Task: estimate the RPBE result for Y at the Cu(111)/β-Si3N4(0001) coincidence interface (one solute atom per 0.50 nm², with Si3N4 strained -0.3% and -0.3% to fit a 9:1 surface-cell match at 0° rotation) (remark: not checked against measurements; an idealized interface, with no sites tried inside the Si3N4).
Answer: energy change on moving the solute from a substitutional site in bulk Cu to the most stable segregation site -2.27 eV

Q: What does r²SCAN give for nickel at the coincidence-lattice interface between Cu(111) and the C-terminated (-1-1-1) face of cubic 3C-SiC (one solute atom per 0.72 nm², with SiC strained -1.4% and -1.4% to fit a 13:9 surface-cell match at 13.9° rotation) (remark: not checked against measurements; an idealized interface, with no sites tried inside the SiC)?
A: The energy change on moving the solute from a substitutional site in bulk Cu to the most stable segregation site is -0.04 eV.

Task: estimate the GGA-PBEsol result for Pt segregant at the N-terminated Cu(111)/WC-type TaN(0001) coincidence interface (one solute atom per 0.66 nm², with TaN strained -0.6% and -0.6% to fit a 4:3 surface-cell match at 30° rotation) (remark: not checked against measurements; an idealized interface, with no sites tried inside the TaN).
Answer: energy change on moving the solute from a substitutional site in bulk Cu to the most stable segregation site -0.02 eV

Q: What does r²SCAN give for Zn at the Σ27 (115) symmetric tilt grain boundary (tilt axis [1-10]) in fcc Cu (Cu substitutional site, 1.4 Å off the boundary plane, 1 solute/1.00 nm²) (remark: this method missed its lab check)?
A: The segregation energy relative to a substitutional site in bulk Cu (negative = favorable segregation) is 0.01 eV.

Task: estimate the RPBE result for Zn at the Cu(111)/Al-terminated wurtzite AlN(0001) coincidence interface (one solute atom per 0.72 nm², with AlN strained -2.2% and -2.2% to fit a 13:9 surface-cell match at 13.9° rotation) (remark: not checked against measurements; an idealized interface, with no sites tried inside the AlN).
Answer: energy change on moving the solute from a substitutional site in bulk Cu to the most stable segregation site -0.03 eV

Task: estimate the RPBE result for Nb at the coincidence interface between Cu(111) and bcc Ta(110) (one impurity atom per 0.78 nm², near-coincidence match of 14:10 surface cells, in-plane rotation 10.2°, misfit accommodated by straining the tantalum 3.1% and -2.7%) (remark: not checked against measurements; an idealized interface, with no sites tried inside the Ta).
Answer: energy change on moving the solute from a substitutional site in bulk Cu to the most stable segregation site -0.82 eV

Q: What does r²SCAN give for Cr at the coincidence interface of Cu(111) with Ti-terminated TiN(111) (one solute atom per 0.66 nm², matched at 4:3 surface cells, rotated by 30°, TiN strained by -2.4% and -2.4%) (remark: not checked against measurements; an idealized interface, with no sites tried inside the TiN)?
A: The energy change on moving the solute from a substitutional site in bulk Cu to the most stable segregation site is -0.11 eV.